Simulation summary

When the decomposition of surface-bound CH2C(CH)OH to surface-bound CH2C(CH)O and hydrogen adatom on Ru(10-11) is calculated with RPBE//rev-vdW-DF2, the energy barrier for the surface reaction from the adsorbed initial state is 0.88 eV.

When an O atom (bonded to 1 In and 3 Zn at 1.87 to 2.31 Å) in amorphous In-Zn-O with In:Zn = 2:1 (melt-quench model no. 1, without defects) is calculated with HSE06 on r2SCAN geometries (remark: such values missed their lab check; a learned potential made the glass), the ¹⁷O quadrupolar coupling constant C_Q is 2.61 MHz.

We ran DFT (PBEsol) on polar o-ZrO2 with 3.12% of the cations replaced by Sr and 1.56% of the O sites left vacant as compensation (on a (001) polar-phase template at +3% epitaxial strain, in its own energetically favored orientation, one Zr31SrO63 quasirandom configuration) (remark: not checked against measurements) and found that its smallest pseudocubic lattice constant is 4.966 Å, its intermediate edge length of the pseudocubic cell is 5.207 Å and its longest edge of the pseudocubic cell is 5.425 Å.

We ran DFT (r2SCAN) on interstitial H (charge -1) in amorphous In-Ga-Zn oxide (In:Ga:Zn = 2:3:1) (remark: not checked against measurements; a learned potential made the glass; without the cell's charged background, about 0.2 eV higher per unit of positive charge; with the core hole its sign may differ; some sites include a lasting rearrangement of the glass; most sites probably have a lower form) and found that its initial-state O 1s binding energy shift (averaged over O atoms within 4 Å of the defect, relative to the same atoms in the defect-free structure, mean of 8 sites) is -0.15 eV, its initial-state O 1s binding energy shift (averaged over O atoms within 4 Å of the defect, relative to the same atoms in the defect-free structure, minimum of 8 sites) is -0.25 eV and its initial-state O 1s BE shift (avg. over O within 4 Å of the defect vs. same atoms without it, max. of 8 sites) is 0.05 eV.

When the reaction Ga(CH3)3(g) → Ga(CH3)2* + CH3* (dissociative adsorption; Ga(CH3)2 goes to the P atom and CH3 to the In atom) at two bonded surface atoms (bare In and bare P) on adsorbate-free InP(110) (computational cell spanning 1.47 nm^2) is calculated with RPBE//r2SCAN+rVV10 (remark: r2SCAN+rVV10 missed its lab check on barriers), the Ea (from the adsorbed state) is 0.27 eV, the TS energy relative to isolated reactants is 0.28 eV and the reverse activation energy is 0.54 eV.

We ran harmonic transition-state theory on rev-vdW-DF2 on the decomposition of adsorbed cyclo[CH2CH2CH2CHCH2CH2CHCH] to adsorbed 1,5-cyclooctadiene and adsorbed H on Rh(111) (cod: 1,5-cyclooctadiene) (remark: this method missed its lab check on barriers) and found that its log10(k1/s⁻¹), forward step, T = 200 °C is 8.3, its log10(k1/s⁻¹), forward step, T = 300 °C is 9.2, its log10(k1/s⁻¹), forward step, T = 400 °C is 9.8 and its log10 of the reverse reaction rate per site in s⁻¹ at unit coverages and 300 °C is 5.5.

When the Si_Co antisite 3.8 Å below the Si-terminated CoSi2(111) surface is calculated with r2SCAN+rVV10 on rescaled rev-vdW-DF2 geometries (remark: the same calculation in rev-vdW-DF2 missed its lab check on pure metals; the thin clean slab is slightly more stable with its upper planes slid), the Si_Co defect formation energy (μ_Si from solid Si, μ_Co from ferromagnetic bulk Co) is 1.70 eV.

When an O atom (bonded to 4 In at 2.15 to 2.35 Å) (the lower in coupling of 2 such) in In2O3 with an amorphous structure (melt-quench model no. 1, without defects) is calculated with DFT (r2SCAN) (remark: such values missed their lab check; a learned potential made the glass), the ¹⁷O quadrupolar coupling constant C_Q is 2.11 MHz and the electric field gradient asymmetry parameter is 0.83.

When Si–O bond cleavage in Si(OSiH3)(OH)F-OSiH3 (a cluster model of SiO2) by OH⁻ in aqueous solution (3 added explicit waters, c(etchant) = 1 mol/L, along the associative path) is calculated with ωB97M-V/SMD//B3LYP-D4 (remark: this method missed its lab check), the Gibbs free energy of the reactant complex relative to the separated reactants at 25 °C is -28.3 kJ/mol, the Gibbs free energy of the first transition state (Si-O bond formation) relative to the separated reactants at 25 °C is 31.0 kJ/mol, the Gibbs free energy of the intermediate (adduct) relative to the separated reactants at 25 °C is -28.7 kJ/mol, the Gibbs free energy of TS2 (Si–O bond cleavage) relative to the separated reactants at 25 °C is 8.6 kJ/mol and the relative free energy of the product complex (PC) at 25 °C, with the sum of the isolated reactants set to zero is -23.0 kJ/mol.

We ran r2SCAN+rVV10 on rescaled rev-vdW-DF2 geometries on substitutional Sn at a site 2.3 Å below the Pd(111) surface (remark: the same calculation in rev-vdW-DF2 missed its lab check on pure metals) and found that its substitution energy E_sub (Sn from solid α-Sn, Pd to solid Pd) is -2.53 eV and its E_seg (vs. equivalent site 4.5 Å deep, negative when this site is preferred) is -0.15 eV.

We ran PBE0-D3(BJ)/SMD//B3LYP-D4 with no outer waters and a literature proton hydration energy on the aqueous half-reaction [FeF2(H2O)4]⁺ + e⁻ ⇌ [FeF2(H2O)4] (remark: the same calculation in ωB97M-V/SMD missed its lab check; the method's mean absolute error on like measurements is 0.38 V) and found that its standard reduction potential vs. SHE is 0.49 V.

We ran DD-PBE0 on the O2 interstitial in amorphous InGaZnO4 with a low mass density of 4.75 g cm⁻³ (void-adjacent site whose q = 0 configuration is triplet O2 with neither O metal-bound) (remark: a learned potential made the glass; not checked against measurements, and a related check on crystals missed; one site in one model; includes a lasting rearrangement of the glass) and found that its transition level ε(0/2-) measured down from the CBM is 0.72 eV and its transition level ε(1-/2-) measured down from the CBM is 0.46 eV.